At the HSE06 + SOC level, hole transport in Sr2CaMoO6 (space group No. 225) shows a maximum S²σ/τ at room temperature of 32 ×10¹⁰ W/(m K² s), a maximum S²σ/τ at 600 K of 60 ×10¹⁰ W/(m K² s) and a maximum S²σ/τ at 900 K of 72 ×10¹⁰ W/(m K² s).
At the r2SCAN + SOC level, conduction-band electrons in ordered Ba1.5Ca0.5TiO4 (space group No. 164) shows a maximum S²σ/τ at room temperature of 18 ×10¹⁰ W/(m K² s), a maximum S²σ/τ at 600 K of 37 ×10¹⁰ W/(m K² s) and a maximum S²σ/τ at 900 K of 43 ×10¹⁰ W/(m K² s).
At the r2SCAN + SOC level, hole transport in ordered Mg0.25Cd0.25Zn0.5O (space group No. 121) shows a maximum S²σ/τ at room temperature of 15 ×10¹⁰ W/(m K² s), a maximum S²σ/τ at 600 K of 42 ×10¹⁰ W/(m K² s) and a maximum S²σ/τ at 900 K of 60 ×10¹⁰ W/(m K² s).
At the HSE06 + SOC level, holes in Ca2Al2O5 (space group Ima2) shows a maximum S²σ/τ at room temperature of 8.5 ×10¹⁰ W/(m K² s), a maximum S²σ/τ at 600 K of 17 ×10¹⁰ W/(m K² s) and a maximum S²σ/τ at 900 K of 26 ×10¹⁰ W/(m K² s).
At the r2SCAN + SOC level, conduction-band electrons in Sr2CaWO6 (space group No. 14) shows a maximum S²σ/τ at room temperature of 14 ×10¹⁰ W/(m K² s), a maximum S²σ/τ at 600 K of 32 ×10¹⁰ W/(m K² s) and a maximum S²σ/τ at 900 K of 40 ×10¹⁰ W/(m K² s).
At the r2SCAN + SOC level, conduction-band electrons in ordered CuAlSe1.5S0.5 (space group No. 5) shows a maximum S²σ/τ at room temperature of 3.0 ×10¹⁰ W/(m K² s), a maximum S²σ/τ at 600 K of 12 ×10¹⁰ W/(m K² s) and a maximum S²σ/τ at 900 K of 27 ×10¹⁰ W/(m K² s).
At the HSE06 + SOC level, electrons in SrHfTeO6 (space group P-31c) shows a maximum S²σ/τ at room temperature of 3.9 ×10¹⁰ W/(m K² s), a maximum S²σ/τ at 600 K of 12 ×10¹⁰ W/(m K² s) and a maximum S²σ/τ at 900 K of 21 ×10¹⁰ W/(m K² s).
At the HSE06 + SOC level, electrons in InGa3N4 (space group P3m1) shows a maximum S²σ/τ at room temperature of 1.7 ×10¹⁰ W/(m K² s), a maximum S²σ/τ at 600 K of 4.5 ×10¹⁰ W/(m K² s) and a maximum S²σ/τ at 900 K of 8.1 ×10¹⁰ W/(m K² s).
According to r2SCAN + SOC, holes in CdGaPS (space group R3m) has a maximum power factor per unit relaxation time (PF/τ) for Seebeck magnitudes ≥ 100 μV/K at 600 K of 27 ×10¹⁰ W/(m K² s).
At the HSE06 + SOC level, hole transport in CaSnF6 (space group No. 148) (remark: The holes are so heavy that they may hop rather than move in bands, which the calculation assumes) shows a maximum S²σ/τ at room temperature of 12 ×10¹⁰ W/(m K² s), a maximum S²σ/τ at 600 K of 14 ×10¹⁰ W/(m K² s) and a maximum S²σ/τ at 900 K of 13 ×10¹⁰ W/(m K² s).
According to HSE06, conduction-band electrons in Ho2O2(CN2) (space group No. 164) has a maximum S²σ/τ at room temperature of 3.7 ×10¹⁰ W/(m K² s), a maximum S²σ/τ at 600 K of 10 ×10¹⁰ W/(m K² s) and a maximum S²σ/τ at 900 K of 22 ×10¹⁰ W/(m K² s).
At the r2SCAN + SOC level, electrons in SrBiO3 (space group P21/c) (remark: The undoped crystal's own electrons and holes change the coefficient by 10 μV/K or more up to 10¹⁸ per cm³ at 600 K and up to 10¹⁹ at 900 K, and the second set's often at heavier doping and lower temperature too. Those values hang on the gap, and on giving electrons and holes the same relaxation time. r2SCAN usually makes a gap too narrow. HSE06 gives these bands a gap of 1.06 eV) shows a maximum S²σ/τ at room temperature of 6.4 ×10¹⁰ W/(m K² s), a maximum S²σ/τ at 600 K of 22 ×10¹⁰ W/(m K² s) and a maximum S²σ/τ at 900 K of 41 ×10¹⁰ W/(m K² s).
According to HSE06 + SOC, conduction-band electrons in Ca2Ti2SnO8 (space group No. 12) has a maximum S²σ/τ at room temperature of 15 ×10¹⁰ W/(m K² s), a maximum S²σ/τ at 600 K of 23 ×10¹⁰ W/(m K² s) and a maximum S²σ/τ at 900 K of 25 ×10¹⁰ W/(m K² s).
According to HSE06 + SOC, electrons in LaY2N3 (space group C2/m) has a maximum S²σ/τ at room temperature of 9.4 ×10¹⁰ W/(m K² s), a maximum S²σ/τ at 600 K of 26 ×10¹⁰ W/(m K² s) and a maximum S²σ/τ at 900 K of 45 ×10¹⁰ W/(m K² s).
According to r2SCAN + SOC, hole transport in lithium nitride hydride (space group No. 88) has a maximum S²σ/τ at room temperature of 23 ×10¹⁰ W/(m K² s), a maximum S²σ/τ at 600 K of 35 ×10¹⁰ W/(m K² s) and a maximum S²σ/τ at 900 K of 37 ×10¹⁰ W/(m K² s).
At the HSE06 + SOC level, hole transport in monoclinic gallium sesquioxide shows a maximum S²σ/τ at room temperature of 23 ×10¹⁰ W/(m K² s), a maximum S²σ/τ at 600 K of 32 ×10¹⁰ W/(m K² s) and a maximum S²σ/τ at 900 K of 36 ×10¹⁰ W/(m K² s).
At the r2SCAN + SOC level, conduction-band electrons in CaGaAlSe4 (space group No. 125) shows a maximum power factor per unit relaxation time (PF/τ) for Seebeck magnitudes ≥ 100 μV/K at room temperature of 7.8 ×10¹⁰ W/(m K² s).
At the r2SCAN + SOC level, hole transport in Lu3ScO6 (space group No. 148) (remark: The holes are so heavy that they may hop rather than move in bands, which the calculation assumes) shows a maximum S²σ/τ at room temperature of 4.7 ×10¹⁰ W/(m K² s), a maximum S²σ/τ at 600 K of 5.2 ×10¹⁰ W/(m K² s) and a maximum S²σ/τ at 900 K of 5.0 ×10¹⁰ W/(m K² s).
According to r2SCAN + SOC, conduction-band electrons in Mg2ZnN2 (space group No. 139) (remark: The undoped crystal's own electrons and holes change the coefficient by 10 μV/K or more up to 10¹⁸ per cm³ at 600 K and up to 10¹⁹ at 900 K, and the second set's often at heavier doping and lower temperature too. Those values hang on the gap, and on giving electrons and holes the same relaxation time. r2SCAN usually makes a gap too narrow. HSE06 gives these bands a gap of 1.33 eV) has a maximum S²σ/τ at room temperature of 12 ×10¹⁰ W/(m K² s), a maximum S²σ/τ at 600 K of 32 ×10¹⁰ W/(m K² s) and a maximum S²σ/τ at 900 K of 55 ×10¹⁰ W/(m K² s).
According to HSE06 + SOC, conduction-band electrons in sillenite-type bismuth silicon oxide has a maximum S²σ/τ at room temperature of 6.5 ×10¹⁰ W/(m K² s), a maximum S²σ/τ at 600 K of 13 ×10¹⁰ W/(m K² s) and a maximum S²σ/τ at 900 K of 18 ×10¹⁰ W/(m K² s).
According to HSE06, hole transport in zircon-type terbium orthovanadate has a maximum S²σ/τ at room temperature of 17 ×10¹⁰ W/(m K² s), a maximum S²σ/τ at 600 K of 44 ×10¹⁰ W/(m K² s) and a maximum S²σ/τ at 900 K of 60 ×10¹⁰ W/(m K² s).
At the HSE06 + SOC level, conduction-band electrons in SrCa2Te3 (space group No. 71) shows a maximum S²σ/τ at room temperature of 10 ×10¹⁰ W/(m K² s), a maximum S²σ/τ at 600 K of 27 ×10¹⁰ W/(m K² s) and a maximum S²σ/τ at 900 K of 47 ×10¹⁰ W/(m K² s).
At the r2SCAN + SOC level, conduction-band electrons in Sr3Al2P4 (space group No. 15) shows a maximum power factor per unit relaxation time (PF/τ) for Seebeck magnitudes ≥ 100 μV/K at room temperature of 4.4 ×10¹⁰ W/(m K² s).
At the HSE06 + SOC level, hole transport in ordered inverse spinel magnesium indate (space group No. 91) shows a maximum S²σ/τ at room temperature of 23 ×10¹⁰ W/(m K² s), a maximum S²σ/τ at 600 K of 30 ×10¹⁰ W/(m K² s) and a maximum S²σ/τ at 900 K of 30 ×10¹⁰ W/(m K² s).
According to r2SCAN + SOC, conduction-band electrons in ordered LiTa0.125Nb0.875O3 (space group No. 146) has a maximum S²σ/τ at room temperature of 25 ×10¹⁰ W/(m K² s), a maximum S²σ/τ at 600 K of 42 ×10¹⁰ W/(m K² s) and a maximum S²σ/τ at 900 K of 44 ×10¹⁰ W/(m K² s).
At the r2SCAN + SOC level, hole transport in LaCuW2O8 (space group No. 2) (remark: The undoped crystal's own electrons and holes change the coefficient by 10 μV/K or more up to 10¹⁸ per cm³ at 900 K, and the second set's often at heavier doping and lower temperature too. Those values hang on the gap, and on giving electrons and holes the same relaxation time. r2SCAN usually makes a gap too narrow. HSE06 gives these bands a gap of 2.63 eV) shows a maximum S²σ/τ at room temperature of 7.1 ×10¹⁰ W/(m K² s), a maximum S²σ/τ at 600 K of 8.8 ×10¹⁰ W/(m K² s) and a maximum S²σ/τ at 900 K of 7.8 ×10¹⁰ W/(m K² s).
At the r2SCAN + SOC level, hole transport in SrZn2P2 (space group No. 164) (remark: The undoped crystal's own electrons and holes change the coefficient by 10 μV/K or more up to 10¹⁸ per cm³ at 900 K, and the second set's often at heavier doping and lower temperature too. Those values hang on the gap, and on giving electrons and holes the same relaxation time. r2SCAN usually makes a gap too narrow. HSE06 gives these bands a gap of 1.45 eV) shows a maximum power factor per unit relaxation time (PF/τ) for Seebeck magnitudes ≥ 100 μV/K at room temperature of 6.7 ×10¹⁰ W/(m K² s) and a maximum power factor per unit relaxation time (PF/τ) for Seebeck magnitudes ≥ 100 μV/K at 600 K of 24 ×10¹⁰ W/(m K² s).
At the r2SCAN + SOC level, hole transport in TiSnO4 (space group No. 119) shows a maximum S²σ/τ at room temperature of 15 ×10¹⁰ W/(m K² s), a maximum S²σ/τ at 600 K of 26 ×10¹⁰ W/(m K² s) and a maximum S²σ/τ at 900 K of 35 ×10¹⁰ W/(m K² s).
At the r2SCAN + SOC level, holes in Cs2MgH4 (space group I4/mmm) shows a maximum S²σ/τ at room temperature of 26 ×10¹⁰ W/(m K² s), a maximum S²σ/τ at 600 K of 47 ×10¹⁰ W/(m K² s) and a maximum S²σ/τ at 900 K of 60 ×10¹⁰ W/(m K² s).
At the HSE06 + SOC level, conduction-band electrons in AgZn2GaS4 (space group No. 121) shows a maximum S²σ/τ at room temperature of 1.8 ×10¹⁰ W/(m K² s), a maximum S²σ/τ at 600 K of 4.9 ×10¹⁰ W/(m K² s) and a maximum S²σ/τ at 900 K of 8.8 ×10¹⁰ W/(m K² s).
According to HSE06 + SOC, electrons in C5H7O2Tl (space group Iba2) has a maximum S²σ/τ at room temperature of 6.0 ×10¹⁰ W/(m K² s), a maximum S²σ/τ at 600 K of 12 ×10¹⁰ W/(m K² s) and a maximum S²σ/τ at 900 K of 15 ×10¹⁰ W/(m K² s).
According to HSE06 + SOC, conduction-band electrons in SrYScTe4 (space group No. 10) has a maximum S²σ/τ at room temperature of 7.7 ×10¹⁰ W/(m K² s), a maximum S²σ/τ at 600 K of 26 ×10¹⁰ W/(m K² s) and a maximum S²σ/τ at 900 K of 48 ×10¹⁰ W/(m K² s).